- In₂GaAl₂N₅ [R3m], ε_[1-100] = +1%, uniaxial: r²SCAN mean lateral strain ε_lat -0.258 %
- Co2Zn2Ge [P-3m1], -0.8% uniaxial strain along [11-20]: r²SCAN mean lateral strain ε_lat 0.263 %
- LiNbO3-type ZnSnO₃, ε_[0001] = +1.5%, uniaxial: r²SCAN mean lateral strain ε_lat -0.388 %
- MgHg₃ZnTe₅ [R3m], ε_[11-20] = +2.4%, uniaxial: r²SCAN mean lateral strain ε_lat -0.798 %
- ScGaAl₂N₄ [P3m1], ε_[0001] = -0.5%, uniaxial: r²SCAN mean lateral strain ε_lat 0.128 %
- B₃N₂P [I-4m2], ε_[110] = -1.6%, uniaxial: r²SCAN mean lateral strain ε_lat 0.291 %
- Sr₃CaBr₈ [I4/mmm], ε_[001] = +1.5%, uniaxial: HSE06 mean lateral strain ε_lat -0.253 %
- In₃N₂P [P3m1], ε_[11-20] = +1%, uniaxial: r²SCAN mean lateral strain ε_lat -0.310 %